Calculations on a W-on-Ti substitution (8-fold site) in hexagonal titanium germanide Ti₅Ge₃ [No. 193] (on 1 of 20 sublattice sites) with r2SCAN yield a lattice constant a of 7.543 Å, a lattice constant c of 5.191 Å, a mean distance from the doped site to its 8 nearest neighbours of 2.653 Å and a change in volume per atom of -0.238 %.
With HISS, we obtain for an ultrathin sheet of monoclinic CoC₄N₂H₈O₄ [No. 12] (layer count 2) an ionization potential of 7.1 eV.
With AM05, we obtain for the trigonal Y-Zr-Zn compound Y₂ZrZn₃(101̄0) surface [No. 164] (16.8 Å thick film) (remark: doubtful: it includes the strain energy of another functional's geometry) a surface energy of 1.6 J/m².
Calculations on rhombohedral titanium hafnium niobium carbide TiHf₂NbC₄ [No. 160] with PBEsol (remark: without LO-TO splitting) yield a top optical phonon of 709 cm⁻¹.
Calculations on a Zr-on-La substitution in rhombohedral lanthanum scandium oxide LaSc₃O₆ [No. 146] (on 1 of 4 sublattice sites) with r2SCAN yield a net spin moment of the cell of 1 μB and a largest spin moment on one atom of 0.302 μB.
Calculations on the trigonal barium niobium rhodium oxide BaNbRhO₆(112̄0) surface [No. 149] (7.9 Å thick film) with LDA yield a net moment of 0.1 μB per atom.
Calculations on the hexagonal Ti₆GeSi₂(101̄0) surface [No. 189] (5.9 Å thick film) with HSE06 yield a theoretical band gap of 0.0 eV.
Calculations on a Zn-on-Ga substitution in lacunar spinel Mo₄GaSe₈ (on 1 of 4 sublattice sites) with SevenNet-l3i5 (machine-learned potential) yield a substitution energy of 0.2 eV.
Calculations on orthorhombic Ti-In compound Ti₅In [No. 65] with PET-MAD-S 1.6 (machine-learned potential) yield a lowest optical phonon at the zone centre (negative if imaginary) of 138.2 cm⁻¹.
With PBEsol, we obtain for Cu substituting for Pb (site 3 of 3) in Pb3Sn2S4Se [C2] (1 in 15) a substitution energy of 1.4 eV.
Calculations on Pb substituting for Ge in GeSb4S7 [P21/m] (1 in 4) with revM06 yield a theoretical widest gap near the Fermi level of 2.956 eV and a theoretical gap between filled and empty levels of 2.956 eV.
Calculations on D022 NbAl₃ with GAM yield a density of states within about 0.4 eV of the Fermi level of 0.188 states/eV per atom.
Calculations on a neutral Br-site vacancy (site 2 of 2) in rhombohedral ordered Cs₀.₅Na₀.₅PbBr₃ [No. 146] (30-atom cell, μi = μi(pure element)) with r2SCAN yield a defect formation energy of 3.1 eV.
With HSE06, we obtain for the hexagonal scandium ruthenium germanide Sc₆RuGe₂(101̄0) surface [No. 189] (12.5 Å thick film) a density of states within about 0.2 eV of the Fermi level of 0.642 states/eV per atom.
Calculations on an In-on-Ge substitution (next to 2 Ir and 2 Ni) in orthorhombic lanthanum nickel iridium germanide La₂Ni₃IrGe₄ [No. 35] (on 1 of 12 sublattice sites) with r2SCAN+SOC (remark: doubtful: it includes the strain energy of another functional's geometry) yield a substitution energy of 0.8 eV.
Calculations on the orthorhombic K₅H₄F(1 0 0) surface [No. 71] (5.9 Å thick film) with HISS yield a theoretical band gap of 3.7 eV.